Cs2AgFeCl6 (Fm-3m) by DFT (PBEsol) (remark: not the ground state) -> wavenumber of the lowest-lying optical phonon at the Brillouin zone centre (negative if imaginary) 52.91 cm⁻¹
HfPtNiIn (F-43m, No. 216) by DFT (PBEsol) -> wavenumber of the lowest-lying optical phonon at the Brillouin zone centre (negative if imaginary) 74.04 cm⁻¹
Co2Ni3 (R-3m, No. 166) by MEAM (force field) -> wavenumber of the lowest-lying optical phonon at the Brillouin zone centre (negative if imaginary) 91.42 cm⁻¹
YScTe3 (P2_1/m, No. 11) by DFT (PBEsol) -> wavenumber of the lowest-lying optical phonon at the Brillouin zone centre (negative if imaginary) 31.69 cm⁻¹
TaW2Mo8 (C2/m, No. 12) by DFT (PBEsol) -> wavenumber of the lowest-lying optical phonon at the Brillouin zone centre (negative if imaginary) 133.1 cm⁻¹
AuCu2Zn (Pmm2, No. 25) by DFT (PBEsol) -> wavenumber of the lowest-lying optical phonon at the Brillouin zone centre (negative if imaginary) 91.10 cm⁻¹
WCr4 (I4/m, No. 87) by DFT (PBEsol) -> wavenumber of the lowest-lying optical phonon at the Brillouin zone centre (negative if imaginary) 182.2 cm⁻¹
MgTi4Rh5 (P4/mmm) by DFT (PBEsol) -> wavenumber of the lowest-lying optical phonon at the Brillouin zone centre (negative if imaginary) 61.90 cm⁻¹
ScZr5Zn4 (P4/mmm) by PET-MAD-S 1.6 (machine-learned potential) (remark: doubtful: it relaxed to a cell whose proportions differ from the given one's by over 8%) -> wavenumber of the lowest-lying optical phonon at the Brillouin zone centre (negative if imaginary) 48.81 cm⁻¹
Ta3Mo2Fe (P4/mmm, No. 123) by DFT (r2SCAN) -> wavenumber of the lowest-lying optical phonon at the Brillouin zone centre (negative if imaginary) 71.45 cm⁻¹
CoPt8 (I4/mmm, No. 139) by MACE-MPA-0 (machine-learned potential) -> wavenumber of the lowest-lying optical phonon at the Brillouin zone centre (negative if imaginary) 79.53 cm⁻¹
MgTiAuAg (F-43m, No. 216) by MACE-MPA-0 (machine-learned potential) -> wavenumber of the lowest-lying optical phonon at the Brillouin zone centre (negative if imaginary) 79.12 cm⁻¹
MnCu3Al6 (P3m1, No. 156) by MACE-MPA-0 (machine-learned potential) -> wavenumber of the lowest-lying optical phonon at the Brillouin zone centre (negative if imaginary) 85.19 cm⁻¹
CuAl2Se3I (Cm) by DFT (PBEsol) -> wavenumber of the lowest-lying optical phonon at the Brillouin zone centre (negative if imaginary) 37.18 cm⁻¹
Rh5NiIn6 (P2/m, No. 10) by PET-OMat-S (machine-learned potential) -> wavenumber of the lowest-lying optical phonon at the Brillouin zone centre (negative if imaginary) 60.22 cm⁻¹
HfTi3P2 (I4mm, No. 107) by SevenNet-0 (machine-learned potential) -> wavenumber of the lowest-lying optical phonon at the Brillouin zone centre (negative if imaginary) 113.0 cm⁻¹
FeCoPd4 (P4/mmm, No. 123) by EAM (force field) -> wavenumber of the lowest-lying optical phonon at the Brillouin zone centre (negative if imaginary) 78.57 cm⁻¹
Rb2SiH5F (I4mm, No. 107) by DFT (PBEsol) -> wavenumber of the lowest-lying optical phonon at the Brillouin zone centre (negative if imaginary) 77.97 cm⁻¹, ⟨ε∞⟩ 2.784, mean long-wavelength refractive index 1.669, signed birefringence (nε − nω) -0.037
Ba2HgAsBi (Cmc2_1, No. 36) by DFT (r2SCAN) -> wavenumber of the lowest-lying optical phonon at the Brillouin zone centre (negative if imaginary) 33.07 cm⁻¹
Mg4IrCu2 (R-3m, No. 166) by MACE-MPA-0 (machine-learned potential) -> wavenumber of the lowest-lying optical phonon at the Brillouin zone centre (negative if imaginary) 85.90 cm⁻¹
Sc2AgGa (P4/mmm, No. 123) by PET-OMAD-S (machine-learned potential) -> wavenumber of the lowest-lying optical phonon at the Brillouin zone centre (negative if imaginary) 106.9 cm⁻¹
Co6Ga5Ge (Cmmm, No. 65) by PET-OMat-S (machine-learned potential) -> wavenumber of the lowest-lying optical phonon at the Brillouin zone centre (negative if imaginary) 104.8 cm⁻¹
SrMg2PtGe (I4mm) by DFT (PBEsol) -> wavenumber of the lowest-lying optical phonon at the Brillouin zone centre (negative if imaginary) 83.67 cm⁻¹
Hf4NiSi (P4/mcc, No. 124) by PET-OMat-S (machine-learned potential) -> wavenumber of the lowest-lying optical phonon at the Brillouin zone centre (negative if imaginary) 81.82 cm⁻¹
SrMgPd4Sn2 (R-3m, No. 166) by DFT (PBEsol) -> wavenumber of the lowest-lying optical phonon at the Brillouin zone centre (negative if imaginary) 55.31 cm⁻¹
Ti2Ni2Ga (P4/mbm, No. 127) by DFT (PBEsol) -> wavenumber of the lowest-lying optical phonon at the Brillouin zone centre (negative if imaginary) 115.5 cm⁻¹
Au8AgIn2 (Immm, No. 71) by PET-MAD-S 1.6 (machine-learned potential) -> wavenumber of the lowest-lying optical phonon at the Brillouin zone centre (negative if imaginary) 41.76 cm⁻¹
CaCu3 (R-3m, No. 166) by PET-MAD-S 1.6 (machine-learned potential) -> wavenumber of the lowest-lying optical phonon at the Brillouin zone centre (negative if imaginary) 89.64 cm⁻¹
LaCoNiP2 (I-4m2) by PET-OMat-S (machine-learned potential) -> wavenumber of the lowest-lying optical phonon at the Brillouin zone centre (negative if imaginary) 111.0 cm⁻¹
LaRuNiAs2 (P4/nmm, No. 129) by PET-OMat-S (machine-learned potential) -> wavenumber of the lowest-lying optical phonon at the Brillouin zone centre (negative if imaginary) 80.79 cm⁻¹
WZnAl2 (I-4m2, No. 119) by DFT (PBEsol) -> wavenumber of the lowest-lying optical phonon at the Brillouin zone centre (negative if imaginary) 136.5 cm⁻¹
WSnS3Se (Imm2, No. 44) by MACE-MPA-0 (machine-learned potential) -> wavenumber of the lowest-lying optical phonon at the Brillouin zone centre (negative if imaginary) 40.49 cm⁻¹